First-principles data

## orthorhombic Sb2S3, O_i center, using elemental reference phases for the atomic chemical potentials
HSE results
remark: a lower state may be missing; not checked against measurements
defect formation energy at mid-gap: -0.66 eV
equilibrium charge state for a mid-gap Fermi level: -2 e
energy of formation for net charge +4 with the electron chemical potential at the VBM: -2.54 eV
energy of formation for net charge 0 with the electron chemical potential at the VBM: -0.42 eV
energy of formation for net charge -2 with the electron chemical potential at the VBM: 1.17 eV

## luzonite-type Ga0.75Al0.25As, Zn_Ga center, ordered alloy, chemical potentials referenced to the elemental phases
r2SCAN with HSE06 band edges results
remark: not checked against measurements
defect formation energy at mid-gap: 0.30 eV
equilibrium charge state for a mid-gap Fermi level: -1 e

## ordered Hf0.5Zr0.5O2 (space group P2_1), Cd_Hf center, ordered alloy, chemical potentials referenced to the elemental phases
rev-vdW-DF2 with HSE06 band edges results
remark: not checked against measurements
defect formation energy at mid-gap: 7.42 eV
equilibrium charge state for a mid-gap Fermi level: -2 e

## ordered Mg0.25Zn0.75Se (space group P-43m), Hf_Zn center, ordered alloy, chemical potentials referenced to the elemental phases
rev-vdW-DF2 with HSE06 band edges results
remark: not checked against measurements
defect formation energy at mid-gap: 0.06 eV
equilibrium charge state for a mid-gap Fermi level: 2 e